Computed values

TiSnPt$_{2}$S$_{8}$ [P2/m, monoclinic], neutral antisite tin on the sulfur sublattice (SnS) (site 4 of 4), 24-atom cell, from the pure elements
functional: r2SCAN+rVV10
formation energy: 1.0 eV

Fe10SnPb [C2/m]
functional: r2SCAN meta-GGA
near-Fermi-level density of states (DOS, window half-width ≈ 0.4 eV): 0.627 states/eV per atom
spin polarization near the Fermi level: -44.38 %
largest atomic spin magnetic moment: 2.769 Bohr magnetons

NdSBr [P2$_{1}$/c, monoclinic]
functional: MACE-MPA-0 (machine-learned potential)
enthalpy of formation: -2.1 eV atom⁻¹

Y$_{6}$RuSb$_{2}$ [P-62m, hexagonal], neutral ruthenium self-interstitial (Ru$_{\mathrm{i}}$), 27-atom cell
functional: HSE06 hybrid DFT
near-Fermi-level density of states (DOS, window half-width ≈ 0.4 eV): 0.633 states/eV per atom

Pd5CuAs [P4/mmm], Si substituting for As, 1 in 4
functional: BEEF-vdW
remark: doubtful: it includes the strain energy of another functional's geometry
substitutional energy: -0.7 eV

β-tungsten monoboride, aluminum incorporated on the boron sublattice (AlB), 1 in 14
functional: DFT-LDA
remark: doubtful: it includes the strain energy of another functional's geometry
substitutional energy: 3.0 eV

Ag$_{2}$CdGeSTe$_{3}$ [Ama2, orthorhombic]
functional: r2SCAN meta-GGA
enthalpy of formation: -0.2 eV atom⁻¹

TiPtSe$_{4}$, two-dimensional crystal
functional: DFT (PBEsol)
CBM depth below vacuum: 4.7 eV